Calculated properties

When CsRbBr2 (Fm-3m, No. 225) (start: r²SCAN) is calculated with G0W0 from r2SCAN, the least direct gap by G0W0 from r2SCAN is 7.27 eV and the excess of the least direct gap over the band gap by G0W0 from r2SCAN is 0.06 eV.
We ran G0W0 from r2SCAN on KHSO4 (P2_1, No. 4) (start: r²SCAN) and found that its least direct gap by G0W0 from r2SCAN is 9.62 eV and its excess of the least direct gap over the band gap by G0W0 from r2SCAN is 0.00 eV.
We ran G0W0 from r2SCAN on LuOCl (C2/m, No. 12) (start: r²SCAN) and found that its least direct gap by G0W0 from r2SCAN is 7.34 eV and its excess of the least direct gap over the band gap by G0W0 from r2SCAN is 0.06 eV.
When Th3Pt3Bi4 (I-43d, No. 220) (start: r²SCAN) is calculated with G0W0 from r2SCAN, the least direct gap by G0W0 from r2SCAN is 1.05 eV and the excess of the least direct gap over the band gap by G0W0 from r2SCAN is 0.03 eV.
When Sr2AlAsO6 (Fm-3m, No. 225) is calculated with G0W0 from r2SCAN, the least direct gap by G0W0 from r2SCAN is 4.19 eV and the excess of the least direct gap over the band gap by G0W0 from r2SCAN is 0.00 eV.
We ran G0W0 from r2SCAN on Tl3SbS3 (R3m, No. 160) (start: r²SCAN) and found that its least direct gap by G0W0 from r2SCAN is 2.21 eV and its excess of the least direct gap over the band gap by G0W0 from r2SCAN is 0.03 eV.
When ZnInGaS4 (R3m, No. 160) (start: r²SCAN) is calculated with G0W0 from r2SCAN, the least direct gap by G0W0 from r2SCAN is 1.21 eV and the excess of the least direct gap over the band gap by G0W0 from r2SCAN is 0.00 eV.
We ran G0W0 from r2SCAN on RuGa3 (P4_2/mnm, No. 136) (start: r²SCAN) and found that its least direct gap by G0W0 from r2SCAN is 1.09 eV and its excess of the least direct gap over the band gap by G0W0 from r2SCAN is 0.39 eV.
We ran G0W0 from r2SCAN on Ba4La2SiTe5 (P-3m1) (start: r²SCAN) and found that its least direct gap by G0W0 from r2SCAN is 0.78 eV and its excess of the least direct gap over the band gap by G0W0 from r2SCAN is 0.09 eV.
When Cs2CdSn (Cmcm) (start: r²SCAN) is calculated with G0W0 from r2SCAN, the least direct gap by G0W0 from r2SCAN is 0.82 eV and the excess of the least direct gap over the band gap by G0W0 from r2SCAN is 0.00 eV.
When K5NaP2 (P3m1, No. 156) is calculated with G0W0 from r2SCAN, the least direct gap by G0W0 from r2SCAN is 1.15 eV and the excess of the least direct gap over the band gap by G0W0 from r2SCAN is 0.04 eV.
We ran G0W0 from r2SCAN on RbTaF6 (R-3, No. 148) and found that its least direct gap by G0W0 from r2SCAN is 11.13 eV and its excess of the least direct gap over the band gap by G0W0 from r2SCAN is 0.02 eV.